First-principles data

| compound | space group | method | result |
|---|---|---|---|
| Ag3SbS4 | I-42m | DFT-HSE06 | energy of formation -0.20 eV/atom |
| Ti5O2 | C2/c | PBEsol+DMFT at 600 K with a fixed double counting | magnetic ions' share of the states at the poorer edge of the gap by DMFT, taken as 0 if there is no gap or a wide band sets it 0.00 % |